Calculated properties

compound; space group; method; E_form [eV per atom]
AcRh₂Ge₂; P4/nmm; r2SCAN; -0.9
Cs3SbO4; Pmmn; r2SCAN; -1.7
Rh₂Pt₃Bi₂Sb₄; P3̄m1; r2SCAN+D3; -0.4
Li₄Zn₂InSbS₈; P222; r2SCAN+rVV10; -1.0
Ba₃PbZrO₇; I4mm; HSE06; -2.6
tetragonal zirconium oxysulfide; -; r2SCAN+rVV10; -2.8
Ba₂AgRuO₆; C2/m; r2SCAN; -1.7
YHf₂Ta₆N₁₀; Pm; r2SCAN; -1.4